DFT results

With r2SCAN+U, we obtain for orthorhombic LuFeO3 (Pnma) (gap: HSE06, wavelength: 589, thickness: 500) a computed Kane energy at the minimum direct band gap of 0.46 eV.

With r2SCAN+rVV10, we obtain for LuWN3 (#161) (gap: HSE06, wavelength: 589, thickness: 500) a computed Kane energy at the minimum direct band gap of 0.99 eV.

Calculations on FeVO3 (#148) (gap: HSE06, wavelength: 589, thickness: 500) with r2SCAN+U yield a computed Kane energy at the minimum direct band gap of 0.21 eV.

With r2SCAN+D4, we obtain for LaTeI (#14) (gap: HSE06, wavelength: 589, thickness: 500) a computed Kane energy at the minimum direct band gap of 0.06 eV.

With r2SCAN+U, we obtain for zinc-blende CoO (gap: HSE06, wavelength: 589, thickness: 500) a computed Kane energy at the minimum direct band gap of 0.17 eV.

With r2SCAN+rVV10, we obtain for chalcopyrite In0.5Ga0.5P (gap: HSE06, wavelength: 589, thickness: 500) a computed Kane energy at the minimum direct band gap of 14.88 eV.

With r2SCAN meta-GGA, we obtain for MgZnSi2P4 (Pc) (gap: HSE06, wavelength: 589, thickness: 500) a computed Kane energy at the minimum direct band gap of 0.26 eV.

Calculations on Hg2CdO2 (#12) (gap: HSE06, wavelength: 589, thickness: 500) with r2SCAN meta-GGA yield a computed Kane energy at the minimum direct band gap of 0.00 eV.

Calculations on Au4BrCl3 (Pmm2) (gap: HSE06, wavelength: 589, thickness: 500) with r2SCAN+D4 yield a computed Kane energy at the minimum direct band gap of 0.00 eV.

With r2SCAN+rVV10, we obtain for CuPt-ordered Ga2AsP (R3m) (gap: HSE06, wavelength: 589, thickness: 500) a computed Kane energy at the minimum direct band gap of 2.54 eV.

Calculations on InSn2I4Cl (#42) (gap: HSE06, wavelength: 589, thickness: 500) with r2SCAN+rVV10 yield a computed Kane energy at the minimum direct band gap of 0.00 eV.

Calculations on KScSe2 (#166) (gap: HSE06, wavelength: 589, thickness: 500) with r2SCAN+rVV10 yield a computed Kane energy at the minimum direct band gap of 2.01 eV.

Calculations on In2Si2O7 (#12) (gap: HSE06, wavelength: 589, thickness: 500) with r2SCAN meta-GGA yield a computed Kane energy at the minimum direct band gap of 1.10 eV.

Calculations on natisite-type Li2TiSiO5 (gap: HSE06, wavelength: 589, thickness: 500) with r2SCAN meta-GGA yield a computed Kane energy at the minimum direct band gap of 0.00 eV.

With r2SCAN meta-GGA, we obtain for TeO3 (#167) (gap: HSE06, wavelength: 589, thickness: 500) a computed Kane energy at the minimum direct band gap of 0.00 eV.

Calculations on LiCoFeO3 (#12) (gap: HSE06, wavelength: 589, thickness: 500) with r2SCAN+U yield a computed Kane energy at the minimum direct band gap of 0.00 eV.

Calculations on CsAuSe3 (#15) (gap: HSE06, wavelength: 589, thickness: 500) with r2SCAN+rVV10 yield a computed Kane energy at the minimum direct band gap of 0.35 eV.

Calculations on Tb2O3 (#12) (gap: HSE06, wavelength: 589, thickness: 500) with DFT (PBE) (remark: 4f levels left out) yield a computed Kane energy at the minimum direct band gap of 0.02 eV.

With r2SCAN+rVV10, we obtain for half-Heusler LiZnN (gap: HSE06, wavelength: 589, thickness: 500) a computed Kane energy at the minimum direct band gap of 6.73 eV.

Calculations on Rb2Se (#189) (gap: HSE06, wavelength: 589, thickness: 500) with r2SCAN+rVV10 yield a computed Kane energy at the minimum direct band gap of 0.93 eV.

With r2SCAN meta-GGA, we obtain for Ca3In2As4 (#58) (gap: G0W0, wavelength: 589, thickness: 500) a computed Kane energy at the minimum direct band gap of 2.44 eV.

Calculations on hexagonal perovskite Ba5Ta4O15 (gap: G0W0, wavelength: 589, thickness: 500) with r2SCAN meta-GGA yield a computed Kane energy at the minimum direct band gap of 0.00 eV.

Calculations on perovskite CsCaH3 (#221) (gap: G0W0, wavelength: 589, thickness: 500) with r2SCAN meta-GGA yield a computed Kane energy at the minimum direct band gap of 2.59 eV.

With r2SCAN+rVV10, we obtain for InPaO4 (#15) (gap: HSE06, wavelength: 589, thickness: 500) a computed Kane energy at the minimum direct band gap of 0.12 eV.